Computed values

* Ag substituting for Ru at the Σ3 (112)[1-10] symmetric tilt grain boundary in CsCl-type RuAl, substituting for Ru 1.3 Å from the boundary plane, one solute atom per 0.87 nm²: r²SCAN (remark: not checked against measurements; the host has moments that may be an artifact) ΔE_seg from a substitutional site in bulk RuAl (negative = attractive) -0.01 eV